crystal	symmetry	case	functional	remark	result
amorphous InGaZnO_x (In/Ga/Zn molar ratio 2/1/1)	-	O atom (bonded to 2 In and 1 Zn; 3.54 Å from the defect) at interstitial H (charge +1; as a hydroxyl; nearest metals Ga at 2.5 Å, Zn at 2.6 Å, In at 2.7 Å, Zn at 2.8 Å and In at 3.0 Å)	LAK on r2SCAN geometries	such values missed their lab check; a learned potential made the glass; includes a lasting rearrangement of the glass	¹⁷O quadrupole coupling C_Q (eQV_zz/h) 2.96 MHz
vapor-phase ligand redistribution MoF6 + Al(N(CH3)2)3 → Mo(N(CH3)2)F5 + Al(N(CH3)2)2F	-	-	transition-state theory with Eckart tunneling on r2SCAN-D4//ωB97X-D3(BJ)	not checked against measurements; overstated, as the saddle lies below the reactants	log10 rate constant (cm3 molecule-1 s-1, 100 °C, high-P limit) -9.7; log10 rate constant (cm3 molecule-1 s-1, 200 °C, high-P limit) -9.9; log10 rate constant (cm3 molecule-1 s-1, 300 °C, high-P limit) -10.4; log10 rate constant (cm3 molecule-1 s-1, 400 °C, high-P limit) -11.0
In-Ga-O in the amorphous phase (In:Ga at. ratio 1:1)	-	In atom (bonded to 6 O; 2.70 Å from the defect) at interstitial H (charge -1; as a hydroxyl; nearest metals Ga at 2.4 Å, Ga at 2.5 Å, In at 2.7 Å, In at 2.7 Å and Ga at 2.7 Å)	HSE06 on r2SCAN geometries	such values missed their lab check, which had only other elements; a learned potential made the glass; metals trap two of the electrons, and in HSE06 such forms are almost never as stable as charge +1; includes a lasting rearrangement of the glass	C_Q(¹¹⁵In) -385 MHz
a shorted capacitor of polar (Pca21) Hf0.5Zr0.5O2 (001) between Mo(110) electrodes	-	8 cation planes thick, ordered alloy, bcc Mo strained to fit the film, abrupt single-domain model, polarization counted from cubic fluorite, with Nb in place of all the outermost cations and 1/2 O added for each outermost cation at its top interface, polarized away from the top interface	PBEsol on r2SCAN+rVV10 geometries	not checked against measurements	internal electric field along the film normal (positive along the polarization) -3.3 MV/cm
elementary reaction Ru(acac)3(ads) + O(ads) → Ru(CH3C(O)CHC(CH2)O)(acac)2(ads) + OH(ads) on the Ru(10-11) surface	-	acac: acetylacetonate	harmonic transition-state theory on rev-vdW-DF2	this method missed its lab check on barriers; close to its periodic image, so may depend on the cell's size; the barrier may be too low, as DFT didn't follow the whole path	common logarithm of the rate constant of the forward reaction in s⁻¹ per site, at 200 °C and unit coverages 3.2; common logarithm of the rate constant of the forward reaction in s⁻¹ per site, at 300 °C and unit coverages 4.9; common logarithm of the rate constant of the forward reaction in s⁻¹ per site, at 400 °C and unit coverages 6.1; base-10 logarithm of the per-site reverse rate constant in s⁻¹ at 300 °C and unit coverages 4.4
dissociative attachment of a free electron to C2F3 (gas phase, products C2F2⁻ and F)	-	parent molecule: trifluorovinyl radical	ωB97M-V//ωB97X-D3(BJ)	not checked against measurements	thermochemical reaction threshold ΔE(0 K) 2.62 eV
clean (110) facet of W	-	1,3-diisopropylimidazol-2-ylidene adsorbed, 1.13 nm² cell	r2SCAN+rVV10	-	Δμ per cell on adsorption (positive for positive end outward) 1.06 e Å; ΔΦ_ads -1.70 eV; zero-point vibrational energy correction to E_ads -0.06 eV; harmonic ΔS of adsorption at 250 °C and 1 bar -228 J/(mol K)
the gas-phase dissociative ionization e⁻ + Zr(NMe2)4 → Zr(NMe2)3 + NMe2⁺ + 2 e⁻	-	-	PBE0-D3(BJ)//ωB97X-D3(BJ)	not checked against measurements; a ground state's spin is unsure; the ion is taken intact, though it has a lower isomer	thermochemical reaction threshold ΔE(0 K) 12.32 eV
gaseous GeCl3(NSi2H6)	-	name: trichloro(disilylamino)germane	ωB97X-D3(BJ)	-	ZPE correction 1.712 eV
Nb-for-Zr substitution at the (010)-plane 180° ferroelectric domain wall in o-phase (Pca2_1) ZrO2	-	with the tetragonal pattern reversed and the polar layers in register, which is locally Pbca, charge +1, defect at (0, 0, 0) of the non-polar parent's cell, one defect per 54 Å² of wall	HSE06 on r2SCAN+rVV10 geometries	not checked against measurements; uncorrected for its images' field, which can attract the wall	defect–domain-wall binding energy (positive = attractive) -0.008 eV; abs(ΔE) between the two domains 0.001 eV
Hf interstitial (Hf_i) near the interface, m-HfO2(001) on a-SiO2	-	1.1 Å into the amorphous SiO2 from interface 2, bonded to 5 O at charge +4, bonded to 6 O at charge -2	HSE06 hybrid DFT	one site in one model; the defect moves or rebonds away from this site	net spin magnetic moment in charge state +3 1 μB; d(Hf–O), shortest bond of the Hf atom, q = +3 1.902 angstrom; IAO charge of the Hf atom, charge state +3 1.63 e; largest atomic Hirshfeld spin population, on Si, charge state +3 0.66 μB
clean α-Al2O3(0001) surface	-	ordered monolayer of the phosphonic acid C4H11O3P (R-PO(OH)2 → RPO3H* + H*, R = butyl, H* on a surface anion), 5.11 molecules per nm², 1 per cell	BEEF-vdW on rev-vdW-DF2 geometries	this kind of calculation missed its lab check; such changes were mostly too negative; protons moved, so the layer isn't quite the equation's product; includes a rearrangement of the surface	coating-induced work function change Δφ from the vacuum level shift under flat-band conditions -0.03 eV
a-SiO2 with an OH site density of 4.1 sites/nm²	-	reaction O-H* + GaCl3 → O-GaCl2* + HCl, 1.45 nm² cell, gas at 10 Pa	transition-state theory on HSE06-D3(BJ)//r2SCAN+rVV10	r2SCAN+rVV10 missed its lab check on sticking probabilities; one patch of a glass that a learned potential made; the adsorbed and transition states count from slightly different forms of the surface; the reference surface relaxed to a lower form; the slab has a lower form	log10(net TOF / s⁻¹) at 150 °C, without competing reactions 2.4; log10(net TOF / s⁻¹) at 250 °C, without competing reactions 3.6; log10(net TOF / s⁻¹) at 350 °C, without competing reactions 3.1; log10(net TOF / s⁻¹) at 450 °C, without competing reactions 2.6
gas-phase reaction Ru(CO)4(PEt3) → Ru(CO)4 + PEt3	-	-	ωB97M-V//PBE0-D3(BJ)	this method missed its lab check	bond dissociation enthalpy at 298 K 194.1 kJ/mol; free energy change ΔG for the reaction at 298 K, 1 bar 137 kJ/mol; free energy change ΔG for the reaction at 500 K, 1 bar 96 kJ/mol; free energy change ΔG for the reaction at 700 K, 1 bar 56 kJ/mol
short-circuited Nb(110)/Pca2_1-HfO2(001)/Nb(110) heterostructure	-	8 cation planes thick, bcc Nb strained to fit the film, abrupt single-domain model, polarization counted from cubic fluorite	RPBE on r2SCAN+rVV10 geometries	the same calculation in r2SCAN+rVV10 missed its lab check; includes any change in the interface's bonding	switching-induced shift of the electron injection barrier (P away from minus toward the electrode) -0.23 eV
O vacancy with added N near the interface of orthorhombic Hf0.5Zr0.5O2(100) on amorphous SiO2	-	0.3 Å into the orthorhombic Hf0.5Zr0.5O2 from interface 1	HSE06 hybrid DFT	one site in one model; shallow levels aren't counted; the passivant doesn't stay bonded at the defect; includes a wider rearrangement of the stack	equilibrium defect charge state for EF at the orthorhombic Hf0.5Zr0.5O2 VBM 4 e; q_stable at EF = E_CBM of orthorhombic Hf0.5Zr0.5O2 -1 e
zinc-blende AlP	F-43m	Y on Al's site	HSE06 hybrid DFT	this charge state isn't settled	nearest-neighbour distance dNN of Y (neighbour: P), charge +1 2.64 angstrom; displacement of Y from the lattice site in charge state +1 0.57 angstrom; nearest-neighbour distance dNN of Y (neighbour: P), charge 0 2.59 angstrom; displacement of Y from the lattice site in charge state 0 0.15 angstrom
Tc + Pt system (two neutral atoms in free space)	-	lowest electronic state found, spin-unrestricted	scalar-relativistic CCSD(T)	less sure, as one determinant describes the pair poorly; unlike r2SCAN's	net number of unpaired spins at a separation of 1.1 Å 1
hexagonal gallium(III) nitride	-	hafnium replacing gallium, charge +1, atom: N with 3 Ga at 1.97 Å and 1 Hf at 2.04 Å, 2.0 Å from the defect	PBEsol ΔSCF on r2SCAN geometries	such values missed their lab check	binding-energy shift of the N 1s photoemission peak from its position in the defect-free material 0.42 eV
gaseous Ni(dmamp)	-	name: (1-dimethylamino-2-methyl-2-propoxo)nickel	ωB97M-V//ωB97X-D3(BJ)	not checked against measurements	vertical IE 6.57 eV; adiabatic IE 6.37 eV; electron affinity at the fixed neutral geometry 0.06 eV
Mo(110), with half a layer of O in threefold hollows (2×1)	-	C atom (in C5MoO5; bonded to O and Mo, and to 3 Mo of the surface) of reacted Mo(CO)6 (split into C5MoO5 (on Mo and O) and CO (on Mo)), coverage 0.89 per nm²	PBEsol ΔSCF on r2SCAN+rVV10 geometries	its lab check passed, but had no case like this; other products may be lower	Fermi-referenced C 1s XPS binding energy calibrated to a single measured peak 284.98 eV
P21/c-HfO2	-	clamped to the polar phase's (101) plane at -1% biaxial strain, in its own lowest orientation	r2SCAN+rVV10	the monoclinic phase is strongly distorted	crystal density 9.988 g/cc; effective polar vibrational mode frequency 189 cm⁻¹
gas-phase dissociative ionization e⁻ + GeH2Et2 → GeHEt2⁺ + H + 2 e⁻	-	-	CCSD(T)//ωB97X-D3(BJ)	not checked against measurements	thermochemical reaction threshold ΔE(0 K) 10.24 eV
an extra Cu atom in amorphous Ta36Si14N50	-	relaxed from the largest voids, mean over sites	PBEsol on r2SCAN geometries	not checked against measurements; a learned potential made the glass; the glass settled further at some sites	insertion energy relative to bulk Cu 0.50 eV
TiN	Fm-3m	slip by 1/2[110] on (001)	LDA on r2SCAN geometries	not checked against measurements	γ_usf with in-plane atomic positions held fixed and relaxation along the plane normal 2722 mJ/m²
trivalent Si center back-bonded to two N atoms and one O atom near the Si(001)/Si2N2O interface	-	3.5 Å into the amorphous Si2N2O from interface 1, total charge 0, reaction: Si• + HCl → Si-Cl + H	RPBE	one path at one site in one model; an end point may not be fully relaxed; the path dips below its start; the products have a lower arrangement; not checked against measurements	EFS − EIS 0.25 eV
the reaction Al(CH3)2(Cp)* → Al(CH3)2* + (Cp)* on Al-terminated RuAl(100)	-	-	rev-vdW-DF2	this method puts whole depositions too far uphill	reaction energy for separately adsorbed reactants and products 0.15 eV
bare Ir(111)	-	N atom (in H3N2; bonded to H and N, and to 2 Ir of the surface) of the adsorbed product of the step N2H4 → NHNH2* + H* (N2H4 dissociates at a bond to H), coverage 0.98 per nm²	PBEsol ΔSCF on r2SCAN+rVV10 geometries	the product may have lower forms	Fermi-referenced N 1s XPS binding energy calibrated to a single measured peak 399.84 eV
5-layer stack of WS2 in AbA CaC BcB CbC BaB stacking	-	sites lettered from the bottom, anions in capitals	optB86b-vdW	not checked against measurements	avg. ESP at layer 2 atoms minus avg. ESP at layer 1 atoms (bottom-up numbering) 64.4 mV; avg. ESP at layer 3 atoms minus avg. ESP at layer 2 atoms (bottom-up numbering) 57.2 mV; avg. ESP at layer 4 atoms minus avg. ESP at layer 3 atoms (bottom-up numbering) -0.1 mV; avg. ESP at layer 5 atoms minus avg. ESP at layer 4 atoms (bottom-up numbering) -63.8 mV
amorphous InGaZnO4 of low density (4.75 g/cm³)	-	Ga atom (neighbours O at 1.79, 1.85, 1.86 and 1.94 Å; nearest metal Zn at 2.76 Å; 1.73 Å from the defect) at an O vacancy (charge +2; the missing O was bonded to 2 In and 1 Ga; nearest metals Ga at 1.7 Å, In at 2.5 Å, In at 2.7 Å, Zn at 3.1 Å and In at 3.4 Å)	r2SCAN meta-GGA	not checked against measurements; a learned potential made the glass; without the cell's charged background, about 0.2 eV higher per unit of positive charge; with the core hole its sign may differ	ΔEB(Ga 1s, initial state) with respect to the pristine-film Ga average 0.56 eV; Ga 1s binding energy shift in the initial-state approximation, relative to the same atom without the defect 0.56 eV
baddeleyite (zirconium dioxide)	-	oxygen monovacancy, on the O site with 3 Zr neighbours at a mean 2.09 Å, net spin 0 μB at charge +2 and 1 μB at charge +1	r2SCAN meta-GGA	-	total mass-weighted distortion ΔQ (+2/+1) 2.59 amu^½ Å; maximum ionic displacement between the +2 and +1 charge states 0.19 angstrom
Si (Fd-3m) with Sb on 1.85% of the Si sites (9.2×10²⁰ cm⁻³)	-	periodic array of neutral dopants, at the undoped r2SCAN lattice, no spin-orbit coupling	r2SCAN meta-GGA	not checked against measurements	free electrons per dopant 1